Simulation summary

Calculations on MgZnB2O5 [P-1, No. 2] (temperature: 300) with Boltzmann equation in r²SCAN yield a directionally averaged lattice thermal conductivity κL at 300 K from the r2SCAN phonon BTE of 3.17 W m-1 K-1, a r2SCAN phonon thermal conductivity κph in the direction of poorest heat conduction at 300 K of 2.13 W m-1 K-1, a lattice thermal conductivity anisotropy κ_max/κ_min at 300 K (r2SCAN) of 2.2, a mean fractional phonon linewidth ⟨Γ/ω⟩ at T = 300 K from r²SCAN of 3.1 % and a relative coherence contribution to the lattice thermal conductivity at 300 K (BTE, r2SCAN) of 17 %. With r²SCAN+rVV10, we obtain for platinum boride (Pt2B) [P6_3/mmc, No. 194] a plasma frequency maximized over polarization directions of 6.28 eV and a plasma frequency anisotropy (ωp,max − ωp,min) of 0.68 eV. With evGW0 from r²SCAN, we obtain for potassium strontium gallium hydride (KSrGaH6) [F-43m, No. 216] a lowest direct quasiparticle bandgap at the evGW₀ level of 4.99 eV. Calculations on the Mg-Ir-Al compound Mg2Ir3Al [P6_3/mmc, No. 194] with r2SCAN yield a mass density of 11.36 g/cm^3, an energy above the lowest-energy combination of other phases of 128 meV/atom, an E_coh of 5.24 eV/atom and a density of states at the Fermi level of 0.53 per eV per atom. With HSE06, we obtain for HgV2TeO8 [P-4, No. 81] a calculated min. direct gap of 3.87 eV. With r2SCAN, we obtain for ordered Mg0.5Zn0.5Ga3 [Fm-3m, No. 225] a mass density of 6.08 g/cm^3, an energy above the lowest-energy combination of other phases of 108 meV/atom, an E_coh of 2.48 eV/atom and a density of states at the Fermi level of 0.30 per eV per atom. With a calculation of effective masses (r²SCAN on HSE06's structure, without spin-orbit coupling), we obtain for potassium titanium oxide (K4TiO4) [P-43m, No. 215] a hole effective mass in the lightest direction of 29.69 m0, a maximum eigenvalue of the hole effective-mass tensor of 29.69 m0, an energy separation to the next band at the valence band maximum of 0.00 eV, a minimum interband spacing to the next-higher band over near-edge electron states of 0.90 eV and a closest approach in energy of the top valence band to the next lower band around the VBM of 0.00 eV. Calculations on thallium lanthanum copper sulfide (Tl3LaCu2S4) [C2/m, No. 12] (temperature: 300) with r²SCAN+rVV10 yield a four-phonon contribution to the total scattering rate of heat-carrying phonons at 300 K (BTE, r2SCAN) of 24 % and a phonon mean free path at 50% cumulative lattice thermal conductivity at 300 K (BTE, r2SCAN) of 2.5 nm. Calculations on the K-Ag-Pb-Bi compound K4AgPbBi2 [Pm, No. 6] with r²SCAN+rVV10 yield a formation energy per atom of -0.40 eV/atom. With r²SCAN+rVV10, we obtain for SnNbSe2 [P63/mmc] a net magnetic moment μ of 0.00 Bohr magnetons per atom. Calculations on K2Sr2OI4 [Ibam, No. 72] with r²SCAN+rVV10 yield a calculated min. direct gap of 3.51 eV. With r²SCAN+rVV10, we obtain for GaGeSe [R-3m, No. 166] an electron band mass of 0.11 m0. Calculations on gold scandium chloride (AuScCl4) [C2/c, No. 15] with HSE06 yield a calculated min. direct gap of 3.11 eV and a calculated band gap including spin-orbit coupling of 2.88 eV. With r²SCAN+rVV10, we obtain for RbBr2Cl [Pmc21] a mass density of 3.43 g/cm^3, an energy above the lowest-energy combination of other phases of 33 meV/atom and an E_coh of 2.41 eV/atom. Calculations on yttrium ruthenium iodide (Y2Ru2I) [R-3m, No. 166] with r2SCAN yield a mean atomic volume of 26.3 Å³ per atom. Calculations on lithium mercury scandium oxide (LiHg2ScO4) [C2/m, No. 12] with r2SCAN yield a Fröhlich polaron mass for electrons of 0.668 m0, a Fröhlich coupling constant for electrons of 1.57, an Eb of the large electron polaron of 93.3 meV, a mean LO-phonon energy ELO of 60 meV, an ε∞ (polaron model input) of 5.04 and a static relative permittivity εs entering the polaron model of 13.2. Calculations on HoOCl [P4/nmm] with r²SCAN+D4 yield a mass density of 7.33 g/cm^3 and an energy above the lowest-energy combination of other phases of 13 meV/atom. With r2SCAN, we obtain for AgBaTeF [P4/nmm, No. 129] a formation energy per atom of -2.20 eV/atom. Calculations on cotunnite-type SnCl2 with an independent-particle absorption spectrum (r²SCAN+rVV10, shifted to HSE06's gap) yield a birefringence at 589 nm of 0.104, a refractive index at 589 nm of 2.29 and a calculated energy of the absorption threshold above the fundamental gap of 0.26 eV. Calculations on Li3HSe [P63/mmc] with r²SCAN+rVV10 yield a calculated electronic band gap of 4.46 eV. Calculations on Pd2Ag5Cd [I4/mmm] with PBE yield a formation energy per atom of -0.13 eV/atom. Calculations on cesium tungsten oxide (Cs2WO4) [Pnma, No. 62] with r²SCAN+rVV10 yield a formation energy per atom of -2.40 eV/atom. Calculations on ordered PbTe0.75Se0.25 [Pm-3m, No. 221] with r²SCAN+rVV10 yield a mean atomic volume of 33.0 Å³ per atom. Calculations on Ba2NbO2F5 [Cc, No. 9] with r2SCAN yield a mass density of 5.13 g/cm^3, an energy above the lowest-energy combination of other phases of 6 meV/atom and an E_coh of 5.81 eV/atom. With Boltzmann equation in PET-MAD, on a structure that the potential relaxed and DFT didn't, we obtain for zinc platinum fluoride (ZnPtF6) [R-3, No. 148] (temperature: 300) a Tr(κL)/3 at 300 K (BTE, ML interatomic potential) of 5.83 W m-1 K-1, a MLIP-BTE lattice thermal conductivity κL in the best-conducting direction at 300 K of 7.04 W m-1 K-1, a MLIP-BTE phonon thermal conductivity at 300 K, minimised over all directions of 5.22 W m-1 K-1, a κL,max/κL,min at 300 K (MLIP, BTE) of 1.35, an average isotopically pure lattice thermal conductivity at 300 K (BTE, machine-learning potential) of 5.84 W m-1 K-1 and an avg. phonon linewidth/frequency (300 K, BTE, ML potential) of 3.1 %. With r²SCAN+rVV10, we obtain for SrCaAs2 [P-62m] a min. optical phonon freq. (Γ point) of 92 cm⁻¹ and an ω_max(Γ) with LO–TO splitting of 240 cm⁻¹. Calculations on Hf2AsTe4Br [Pmm2, No. 25] with rev-vdW-DF2 yield a formation energy per atom of -0.55 eV/atom. Calculations on SrSiH6 [R-3m, No. 166] with HSE06 yield a calculated min. direct gap of 3.99 eV. Calculations on rubidium magnesium gallium fluoride (RbMg2GaF6) [R3m, No. 160] with r2SCAN yield a mean atomic volume of 13.1 Å³ per atom. Calculations on yttrium ruthenium boride (YRuB2) [Pnma, No. 62] with r²SCAN+rVV10 yield a formation energy per atom of -0.66 eV/atom. With r²SCAN, of the electrons alone, we obtain for MgAs2O6 [P-31m, No. 162] a refractive index of 1.857 and an optical anisotropy Δn of 0.204. Calculations on the Y-Ir-Al compound Y2Ir3Al9 [Cmcm, No. 63] with r2SCAN yield a mean atomic volume of 16.5 Å³ per atom.